Relaxed structures from a DFT study of P on Ge's site at the 90° Shockley partial in Ge (Fd-3m)

They can include metastable forms and reference structures, such as a clean host or a free molecule. Learned potentials proposed many of the starting structures, and made any amorphous part.

The defect in the dipole's cell (Ge575P, net moment 1 μB), relaxed in r2SCAN:
576
Lattice="19.6666 -19.7399 -0.006 21.9507 19.7399 -0.0039 0 0 16.0607" pbc="T T T"
Ge 17.188 -13.557 0.043
Ge 24.104 -13.559 0.038
Ge 19.499 -12.735 0.034
Ge 26.371 -12.69 0.028
Ge 12.456 -10.282 0.032
Ge 14.795 -9.448 -0.004
Ge 10.131 -6.041 0.049
Ge 32.078 6.046 0.042
Ge 34.411 6.953 0.045
Ge 27.414 9.454 -0.001
Ge 22.745 10.284 -0.006
Ge 29.754 10.289 0.031
Ge 15.838 12.7 0.029
Ge 22.71 12.745 0.036
Ge 18.106 13.569 0.038
Ge 25.023 13.566 0.047
Ge 21.936 -16.856 0.095
Ge 17.291 -16.018 0.083
Ge 7.799 -6.946 0.054
Ge 10.119 -3.518 0.071
Ge 33.184 -3.002 0.12
Ge 5.275 -2.869 0.112
Ge 36.935 2.88 0.093
Ge 9.038 3.029 0.115
Ge 32.093 3.524 0.056
Ge 4.539 3.728 0.098
Ge 18.006 16.02 0.089
Ge 24.919 16.028 0.09
Ge 20.275 16.866 0.095
Ge 39.637 -0.411 0.173
Ge 2.587 0.423 0.193
Ge 37.286 0.421 0.227
Ge 4.941 -0.409 0.264
Ge 32.73 -0.624 0.475
Ge 9.486 0.651 0.547
Ge 11.86 0.668 1.492
Ge 30.375 -0.682 1.585
Ge 16.444 -0.412 1.766
Ge 23.385 -0.401 1.841
Ge 18.803 0.416 1.832
Ge 25.74 0.426 1.789
Ge 29.775 -10.227 1.938
Ge 32.094 -7.095 1.932
Ge 25.229 -6.978 1.942
Ge 20.664 -6.161 1.944
Ge 27.544 -6.195 1.92
Ge 20.776 -3.699 1.904
Ge 27.629 -3.746 1.879
Ge 13.73 -3.628 1.898
P 29.901 -3.037 1.863
Ge 16.133 -2.862 1.893
Ge 23.108 -2.854 1.896
Ge 19.097 2.868 1.891
Ge 26.071 2.874 1.899
Ge 12.306 3.049 1.863
Ge 28.475 3.636 1.906
Ge 21.43 3.71 1.904
Ge 14.618 3.757 1.878
Ge 14.677 6.197 1.92
Ge 21.542 6.172 1.945
Ge 16.978 6.999 1.943
Ge 10.12 7.098 1.938
Ge 12.432 10.231 1.942
Ge 20.665 -13.559 2.048
Ge 15.999 -12.743 2.045
Ge 22.958 -12.728 2.039
Ge 15.972 -10.27 2.008
Ge 22.92 -10.271 1.994
Ge 18.301 -9.452 1.995
Ge 11.289 -9.423 2.041
Ge 25.214 -9.428 1.982
Ge 18.334 -6.987 1.953
Ge 11.303 -6.912 2.044
Ge 34.363 -6.246 2.038
Ge 13.662 -6.114 1.958
Ge 28.546 6.121 1.963
Ge 7.849 6.255 2.047
Ge 30.906 6.918 2.038
Ge 23.873 6.997 1.956
Ge 17 9.444 1.984
Ge 30.92 9.429 2.039
Ge 23.907 9.463 1.997
Ge 19.291 10.286 1.996
Ge 26.238 10.279 2.011
Ge 19.253 12.741 2.04
Ge 26.212 12.752 2.049
Ge 21.546 13.572 2.05
Ge 18.481 -16.847 2.1
Ge 20.772 -16.017 2.094
Ge 13.674 -13.583 2.061
Ge 6.587 -6.146 2.067
Ge 34.314 -3.818 2.099
Ge 6.506 -3.671 2.106
Ge 36.533 -2.879 2.101
Ge 8.825 -2.768 2.118
Ge 33.39 2.783 2.095
Ge 5.687 2.895 2.117
Ge 35.706 3.684 2.089
Ge 7.909 3.824 2.111
Ge 21.437 16.028 2.096
Ge 23.729 16.857 2.106
Ge 1.474 -0.418 2.194
Ge 36.167 -0.428 2.249
Ge 40.745 0.429 2.179
Ge 6.05 0.443 2.296
Ge 33.789 0.342 2.427
Ge 8.43 -0.325 2.484
Ge 12.927 -0.31 3.575
Ge 29.224 0.296 3.631
Ge 15.324 0.427 3.749
Ge 19.919 -0.417 3.848
Ge 26.841 -0.407 3.784
Ge 28.627 -9.452 3.949
Ge 28.623 -7.034 3.939
Ge 30.93 -6.319 3.907
Ge 24.115 -6.148 3.947
Ge 30.935 -3.905 3.873
Ge 17.282 -3.697 3.908
Ge 24.236 -3.692 3.893
Ge 19.643 -2.872 3.908
Ge 26.561 -2.853 3.887
Ge 12.559 -2.761 3.898
Ge 22.269 0.43 3.854
Ge 29.644 2.754 3.895
Ge 15.668 2.874 3.877
Ge 22.562 2.884 3.909
Ge 17.987 3.698 3.903
Ge 24.922 3.709 3.913
Ge 11.257 3.932 3.897
Ge 18.091 6.157 3.946
Ge 11.261 6.334 3.934
Ge 13.576 7.037 3.933
Ge 19.498 -12.736 4.049
Ge 26.37 -12.691 4.043
Ge 12.455 -10.284 4.047
Ge 19.463 -10.274 4.007
Ge 26.336 -10.257 3.995
Ge 14.794 -9.449 4.011
Ge 21.774 -9.446 3.996
Ge 14.824 -6.964 3.97
Ge 21.804 -6.986 3.956
Ge 17.178 -6.163 3.955
Ge 25.028 6.175 3.959
Ge 20.402 6.995 3.957
Ge 27.383 6.971 3.974
Ge 13.579 9.457 3.953
Ge 20.434 9.456 3.998
Ge 27.414 9.456 4.015
Ge 15.87 10.265 3.996
Ge 22.745 10.284 4.01
Ge 29.753 10.289 4.046
Ge 15.838 12.699 4.046
Ge 21.936 -16.856 4.111
Ge 17.289 -16.019 4.099
Ge 17.186 -13.558 4.058
Ge 24.104 -13.559 4.053
Ge 7.799 -6.946 4.069
Ge 10.131 -6.041 4.064
Ge 10.119 -3.518 4.086
Ge 33.162 -2.98 4.085
Ge 5.275 -2.87 4.128
Ge 36.932 2.879 4.11
Ge 9.039 3.029 4.131
Ge 32.089 3.518 4.068
Ge 4.539 3.728 4.113
Ge 32.076 6.043 4.057
Ge 34.408 6.951 4.059
Ge 22.711 12.745 4.052
Ge 18.104 13.571 4.053
Ge 25.023 13.566 4.062
Ge 18.004 16.023 4.107
Ge 24.919 16.028 4.106
Ge 20.274 16.867 4.112
Ge 39.627 -0.411 4.189
Ge 2.587 0.423 4.208
Ge 37.271 0.418 4.243
Ge 4.941 -0.409 4.279
Ge 32.7 -0.603 4.497
Ge 9.487 0.651 4.562
Ge 11.861 0.668 5.508
Ge 30.348 -0.63 5.556
Ge 16.443 -0.411 5.783
Ge 18.802 0.416 5.849
Ge 25.733 0.427 5.813
Ge 32.08 -7.066 5.942
Ge 27.524 -6.185 5.94
Ge 20.785 -3.7 5.914
Ge 27.583 -3.747 5.908
Ge 13.73 -3.628 5.914
Ge 29.882 -3.009 5.873
Ge 16.133 -2.861 5.909
Ge 23.122 -2.857 5.904
Ge 23.382 -0.403 5.859
Ge 19.097 2.868 5.908
Ge 26.072 2.874 5.914
Ge 12.306 3.05 5.879
Ge 28.479 3.628 5.916
Ge 21.43 3.71 5.921
Ge 14.619 3.757 5.894
Ge 14.677 6.197 5.936
Ge 12.426 10.253 5.949
Ge 15.972 -10.271 6.023
Ge 22.915 -10.277 6.01
Ge 29.775 -10.225 5.955
Ge 18.301 -9.453 6.01
Ge 25.206 -9.435 5.998
Ge 18.335 -6.988 5.967
Ge 25.225 -6.991 5.96
Ge 20.665 -6.161 5.959
Ge 34.355 -6.235 6.046
Ge 13.663 -6.114 5.973
Ge 28.547 6.116 5.974
Ge 21.542 6.172 5.961
Ge 16.978 6.999 5.959
Ge 23.872 6.998 5.972
Ge 10.12 7.101 5.953
Ge 17 9.444 6
Ge 23.907 9.463 6.013
Ge 19.291 10.286 6.011
Ge 26.237 10.279 6.027
Ge 18.48 -16.848 6.115
Ge 20.771 -16.018 6.11
Ge 13.671 -13.586 6.076
Ge 20.663 -13.562 6.063
Ge 15.996 -12.744 6.06
Ge 22.955 -12.732 6.054
Ge 11.289 -9.423 6.056
Ge 11.303 -6.912 6.059
Ge 6.587 -6.146 6.082
Ge 34.273 -3.805 6.097
Ge 6.506 -3.671 6.122
Ge 36.506 -2.881 6.107
Ge 8.826 -2.768 6.134
Ge 33.381 2.775 6.115
Ge 5.687 2.896 6.132
Ge 35.699 3.68 6.104
Ge 7.909 3.825 6.126
Ge 7.849 6.257 6.063
Ge 30.905 6.918 6.053
Ge 30.92 9.429 6.054
Ge 19.251 12.742 6.055
Ge 26.212 12.753 6.065
Ge 21.545 13.572 6.065
Ge 21.437 16.028 6.111
Ge 23.729 16.857 6.121
Ge 1.473 -0.418 6.208
Ge 40.742 0.429 6.192
Ge 36.16 -0.428 6.274
Ge 6.051 0.444 6.31
Ge 8.431 -0.325 6.499
Ge 33.778 0.331 6.453
Ge 12.927 -0.31 7.591
Ge 29.262 0.322 7.631
Ge 26.867 -0.41 7.789
Ge 15.324 0.428 7.766
Ge 28.629 -7.025 7.949
Ge 30.941 -6.314 7.945
Ge 30.951 -3.914 7.904
Ge 17.286 -3.697 7.921
Ge 24.219 -3.688 7.923
Ge 19.648 -2.873 7.92
Ge 26.532 -2.856 7.905
Ge 12.56 -2.761 7.913
Ge 19.92 -0.417 7.865
Ge 22.269 0.429 7.872
Ge 29.646 2.771 7.922
Ge 15.668 2.875 7.894
Ge 22.564 2.883 7.924
Ge 17.987 3.698 7.919
Ge 24.924 3.708 7.929
Ge 11.257 3.934 7.912
Ge 11.261 6.335 7.949
Ge 13.573 7.046 7.944
Ge 19.462 -10.274 8.023
Ge 26.338 -10.256 8.01
Ge 14.795 -9.448 8.027
Ge 21.773 -9.446 8.012
Ge 28.627 -9.443 7.963
Ge 14.825 -6.963 7.985
Ge 21.804 -6.986 7.972
Ge 17.179 -6.163 7.97
Ge 24.113 -6.146 7.962
Ge 18.091 6.157 7.962
Ge 25.029 6.174 7.974
Ge 20.401 6.996 7.973
Ge 27.384 6.968 7.988
Ge 13.574 9.468 7.962
Ge 20.433 9.456 8.014
Ge 27.415 9.454 8.029
Ge 15.866 10.271 8.008
Ge 22.745 10.283 8.026
Ge 21.937 -16.856 8.125
Ge 17.288 -16.019 8.114
Ge 17.186 -13.558 8.073
Ge 24.105 -13.559 8.068
Ge 19.497 -12.736 8.065
Ge 26.371 -12.69 8.059
Ge 12.455 -10.282 8.062
Ge 7.799 -6.946 8.084
Ge 10.131 -6.041 8.079
Ge 10.12 -3.518 8.102
Ge 33.168 -3.004 8.128
Ge 5.274 -2.87 8.143
Ge 36.932 2.879 8.124
Ge 9.039 3.03 8.146
Ge 32.09 3.525 8.087
Ge 4.539 3.728 8.128
Ge 32.077 6.048 8.072
Ge 34.409 6.954 8.075
Ge 29.754 10.289 8.061
Ge 15.832 12.706 8.056
Ge 22.71 12.745 8.067
Ge 18.1 13.572 8.066
Ge 25.022 13.565 8.078
Ge 17.991 16.024 8.114
Ge 24.918 16.027 8.122
Ge 20.264 16.866 8.122
Ge 39.63 -0.411 8.204
Ge 2.588 0.423 8.221
Ge 4.942 -0.409 8.293
Ge 37.276 0.419 8.26
Ge 32.717 -0.624 8.54
Ge 9.486 0.652 8.578
Ge 11.861 0.669 9.523
Ge 30.357 -0.643 9.56
Ge 16.444 -0.412 9.798
Ge 25.754 0.425 9.821
Ge 20.776 -3.699 9.935
Ge 27.592 -3.742 9.914
Ge 13.733 -3.628 9.929
Ge 29.902 -3.025 9.899
Ge 16.138 -2.862 9.924
Ge 23.107 -2.855 9.927
Ge 23.394 -0.403 9.872
Ge 18.803 0.415 9.866
Ge 19.099 2.867 9.923
Ge 26.075 2.874 9.93
Ge 12.306 3.05 9.894
Ge 28.478 3.638 9.938
Ge 21.432 3.709 9.936
Ge 14.617 3.764 9.909
Ge 15.972 -10.27 10.039
Ge 22.916 -10.276 10.024
Ge 29.775 -10.223 9.968
Ge 18.301 -9.453 10.025
Ge 25.207 -9.433 10.012
Ge 32.086 -7.081 9.964
Ge 18.335 -6.987 9.983
Ge 25.228 -6.989 9.973
Ge 20.664 -6.161 9.975
Ge 27.526 -6.18 9.951
Ge 13.664 -6.113 9.989
Ge 28.546 6.122 9.993
Ge 14.674 6.206 9.951
Ge 21.543 6.171 9.976
Ge 16.976 7.002 9.973
Ge 23.874 6.997 9.987
Ge 10.119 7.102 9.968
Ge 16.996 9.448 10.012
Ge 23.907 9.462 10.028
Ge 12.429 10.244 9.973
Ge 19.288 10.288 10.025
Ge 26.239 10.275 10.043
Ge 18.481 -16.848 10.129
Ge 20.771 -16.018 10.124
Ge 13.672 -13.584 10.091
Ge 20.663 -13.561 10.078
Ge 15.997 -12.743 10.076
Ge 22.956 -12.731 10.069
Ge 11.289 -9.422 10.071
Ge 11.304 -6.911 10.074
Ge 34.357 -6.239 10.065
Ge 6.587 -6.146 10.097
Ge 34.297 -3.81 10.122
Ge 6.507 -3.671 10.137
Ge 36.521 -2.882 10.131
Ge 8.826 -2.768 10.148
Ge 33.385 2.779 10.131
Ge 5.687 2.896 10.147
Ge 35.703 3.682 10.12
Ge 7.909 3.825 10.141
Ge 7.849 6.257 10.078
Ge 30.906 6.92 10.069
Ge 30.92 9.43 10.069
Ge 19.248 12.743 10.069
Ge 26.213 12.75 10.08
Ge 21.543 13.572 10.079
Ge 21.429 16.028 10.124
Ge 23.723 16.856 10.135
Ge 1.477 -0.418 10.221
Ge 40.749 0.429 10.204
Ge 36.173 -0.429 10.291
Ge 6.05 0.444 10.325
Ge 8.43 -0.325 10.513
Ge 33.796 0.338 10.476
Ge 12.926 -0.31 11.606
Ge 29.286 0.315 11.649
Ge 26.884 -0.41 11.803
Ge 15.323 0.429 11.778
Ge 30.956 -3.91 11.942
Ge 17.287 -3.697 11.941
Ge 24.223 -3.686 11.937
Ge 19.649 -2.872 11.942
Ge 26.538 -2.855 11.909
Ge 12.56 -2.761 11.927
Ge 19.925 -0.417 11.879
Ge 22.277 0.428 11.885
Ge 29.651 2.767 11.936
Ge 15.668 2.876 11.906
Ge 22.566 2.882 11.941
Ge 17.986 3.699 11.932
Ge 24.928 3.706 11.945
Ge 11.257 3.934 11.927
Ge 19.463 -10.274 12.038
Ge 26.338 -10.255 12.024
Ge 14.795 -9.447 12.042
Ge 21.774 -9.445 12.027
Ge 28.627 -9.442 11.977
Ge 14.826 -6.963 12.001
Ge 21.805 -6.985 11.987
Ge 28.63 -7.023 11.96
Ge 30.942 -6.31 11.961
Ge 17.18 -6.163 11.986
Ge 24.115 -6.145 11.974
Ge 18.09 6.159 11.975
Ge 25.03 6.172 11.99
Ge 11.261 6.335 11.963
Ge 13.572 7.047 11.966
Ge 20.401 6.996 11.987
Ge 27.387 6.964 12.009
Ge 13.573 9.469 11.988
Ge 20.432 9.457 12.027
Ge 27.416 9.451 12.047
Ge 15.867 10.269 12.026
Ge 22.744 10.284 12.04
Ge 21.936 -16.856 12.14
Ge 17.29 -16.018 12.129
Ge 17.187 -13.557 12.089
Ge 24.105 -13.559 12.083
Ge 19.499 -12.735 12.079
Ge 26.371 -12.689 12.074
Ge 12.456 -10.281 12.078
Ge 7.799 -6.946 12.1
Ge 10.131 -6.041 12.094
Ge 10.12 -3.518 12.116
Ge 33.176 -3.004 12.144
Ge 36.935 2.88 12.139
Ge 32.091 3.528 12.102
Ge 4.539 3.728 12.143
Ge 32.079 6.049 12.087
Ge 34.411 6.954 12.09
Ge 29.754 10.289 12.077
Ge 15.833 12.703 12.073
Ge 22.709 12.746 12.081
Ge 18.101 13.57 12.084
Ge 25.022 13.566 12.092
Ge 17.995 16.021 12.139
Ge 24.917 16.027 12.134
Ge 20.268 16.865 12.143
Ge 5.274 -2.87 12.157
Ge 39.641 -0.411 12.216
Ge 2.588 0.423 12.237
Ge 9.039 3.03 12.161
Ge 4.941 -0.409 12.308
Ge 37.294 0.422 12.271
Ge 32.735 -0.622 12.552
Ge 9.486 0.652 12.593
Ge 11.86 0.668 13.538
Ge 30.379 -0.629 13.595
Ge 16.443 -0.411 13.811
Ge 25.76 0.422 13.833
Ge 27.59 -3.743 13.922
Ge 13.73 -3.628 13.944
Ge 29.891 -3.005 13.926
Ge 16.133 -2.861 13.939
Ge 23.125 -2.855 13.949
Ge 23.4 -0.403 13.887
Ge 18.803 0.416 13.878
Ge 19.097 2.869 13.936
Ge 26.079 2.87 13.947
Ge 12.306 3.05 13.909
Ge 21.43 3.71 13.949
Ge 14.618 3.758 13.923
Ge 22.917 -10.276 14.039
Ge 29.775 -10.224 13.981
Ge 18.302 -9.452 14.041
Ge 25.207 -9.434 14.026
Ge 32.079 -7.062 13.988
Ge 18.336 -6.986 13.999
Ge 25.227 -6.989 13.986
Ge 20.667 -6.16 13.99
Ge 27.526 -6.182 13.962
Ge 13.663 -6.113 14.004
Ge 20.787 -3.698 13.955
Ge 28.488 3.617 13.962
Ge 28.551 6.109 14.014
Ge 14.677 6.197 13.965
Ge 21.542 6.172 13.99
Ge 16.978 7 13.988
Ge 23.873 6.997 14.001
Ge 10.12 7.101 13.982
Ge 16.999 9.445 14.028
Ge 23.907 9.463 14.042
Ge 12.425 10.256 13.997
Ge 19.291 10.286 14.04
Ge 18.481 -16.848 14.144
Ge 20.772 -16.018 14.139
Ge 13.674 -13.583 14.107
Ge 20.664 -13.561 14.093
Ge 15.999 -12.742 14.091
Ge 22.956 -12.731 14.084
Ge 15.973 -10.27 14.054
Ge 11.289 -9.422 14.087
Ge 11.303 -6.912 14.089
Ge 34.358 -6.243 14.084
Ge 6.586 -6.146 14.112
Ge 34.286 -3.816 14.143
Ge 33.387 2.779 14.142
Ge 35.704 3.683 14.134
Ge 7.849 6.257 14.093
Ge 30.907 6.918 14.085
Ge 30.92 9.429 14.085
Ge 26.237 10.278 14.056
Ge 19.252 12.741 14.084
Ge 26.212 12.752 14.094
Ge 21.545 13.571 14.095
Ge 21.438 16.027 14.14
Ge 6.506 -3.671 14.151
Ge 36.516 -2.884 14.153
Ge 8.825 -2.768 14.163
Ge 1.476 -0.418 14.237
Ge 40.748 0.429 14.221
Ge 5.687 2.896 14.162
Ge 7.909 3.825 14.156
Ge 23.729 16.857 14.15
Ge 36.189 -0.429 14.295
Ge 6.05 0.444 14.341
Ge 8.429 -0.325 14.529
Ge 33.822 0.343 14.48
Ge 12.926 -0.31 15.621
Ge 29.278 0.282 15.684
Ge 26.874 -0.404 15.828
Ge 15.324 0.428 15.794
Ge 12.558 -2.761 15.943
Ge 26.561 -2.848 15.925
Ge 19.922 -0.416 15.892
Ge 22.273 0.43 15.896
Ge 15.668 2.874 15.922
Ge 17.986 3.699 15.948
Ge 11.257 3.932 15.942
Ge 26.337 -10.256 16.039
Ge 28.628 -9.452 15.992
Ge 21.775 -9.445 16.042
Ge 14.825 -6.963 16.016
Ge 21.805 -6.985 16.003
Ge 28.623 -7.034 15.97
Ge 30.929 -6.311 15.999
Ge 17.178 -6.163 16
Ge 24.117 -6.146 15.99
Ge 30.949 -3.895 15.975
Ge 17.283 -3.696 15.953
Ge 24.237 -3.69 15.967
Ge 19.644 -2.871 15.953
Ge 29.656 2.746 15.972
Ge 22.563 2.884 15.953
Ge 24.924 3.707 15.956
Ge 18.091 6.158 15.99
Ge 25.029 6.174 16.004
Ge 11.261 6.334 15.978
Ge 13.575 7.038 15.977
Ge 20.401 6.996 16.002
Ge 27.385 6.969 16.02
Ge 13.579 9.457 15.996
Ge 20.434 9.456 16.043
Ge 15.87 10.266 16.042
Ge 19.464 -10.273 16.053
